DFT results

Within r2SCAN+rVV10, an adatom of In on free-standing monolayer 2H-MoSe2 is found to have a stable charge state at midgap Fermi level of 1 e.

Within dielectric-dependent range-separated hybrid r2SCAN, Au adsorbed on free-standing monolayer 1T-SnS2 is found to have a stable charge state at midgap Fermi level of 1 e, a most positive stable charge state of 1 e and a most negative thermodynamically stable charge of -1 e.

Within r2SCAN+rVV10, Al adsorbed on free-standing monolayer 1T-HfS2 (remark: a further charge may be stable) is found to have a stable charge state at midgap Fermi level of 1 e.

Within HSE06, free-standing GaS monolayer with S at the Ga site (remark: a further charge may be stable) is found to have a stable charge state at midgap Fermi level of -1 e, a most positive stable charge state of 1 e and a most negative thermodynamically stable charge of -1 e.

Within HSE06, Mo on W's site beside a vacancy of Se in free-standing monolayer 2H-WSe2 is found to have a stable charge state at midgap Fermi level of 0.00 e, a most positive stable charge state of 0.00 e and a most negative thermodynamically stable charge of -1 e.

the Sn-on-B substitutional defect paired with a neighbouring H adatom in unsupported monolayer h-BN was studied in rev-vdW-DF2, where its stable charge state at midgap Fermi level equals 0.00 e.

Within r2SCAN+rVV10, a vacancy of Se beside a vacancy of Se in free-standing monolayer PdSe2 (pentagonal) is found to have a stable charge state at midgap Fermi level of 0.00 e.

Within HSE06, an adatom of Au on free-standing monolayer WS2 (2H) under 4% biaxial tension is found to have a stable charge state at midgap Fermi level of 0.00 e, a most positive stable charge state of 1 e and a most negative thermodynamically stable charge of 0.00 e.

Within rev-vdW-DF2, a vacancy of Te in free-standing monolayer 2H-WTe2 is found to have a stable charge state at midgap Fermi level of 0.00 e.

substitutional Ni on the Mo site in freestanding 2H-MoTe2 monolayer was studied in dielectric-dependent range-separated hybrid r2SCAN, where its stable charge state at midgap Fermi level equals 0.00 e, its most positive stable charge state equals 1 e and its most negative thermodynamically stable charge equals -1 e.

N substituting for P in free-standing puckered monolayer black phosphorus was studied in r2SCAN+rVV10, where its stable charge state at midgap Fermi level equals 0.00 e.

Ti_Mo–H_ad complex in free-standing monolayer 2H-MoS2 was studied in dielectric-dependent range-separated hybrid r2SCAN, where its stable charge state at midgap Fermi level equals -1 e, its most positive stable charge state equals 1 e and its most negative thermodynamically stable charge equals -1 e.

an adatom of In on free-standing monolayer 1T-PtSe2 was studied in dielectric-dependent range-separated hybrid r2SCAN, where its stable charge state at midgap Fermi level equals 1 e, its most positive stable charge state equals 1 e and its most negative thermodynamically stable charge equals -1 e.

monolayer 1T-SnSe2 (free-standing) containing OH_Se was studied in r2SCAN+rVV10, where its stable charge state at midgap Fermi level equals 1 e.

Within HSE06, Br on Te's site in free-standing monolayer GaTe is found to have a stable charge state at midgap Fermi level of 1 e, a most positive stable charge state of 1 e and a most negative thermodynamically stable charge of -1 e.

Within HSE06, a single Cl atom adsorbed on free-standing puckered GeS monolayer is found to have a stable charge state at midgap Fermi level of -1 e, a most positive stable charge state of 1 e and a most negative thermodynamically stable charge of -1 e.

free-standing InSe monolayer with Te at the Se site was studied in rev-vdW-DF2, where its stable charge state at midgap Fermi level equals 0.00 e.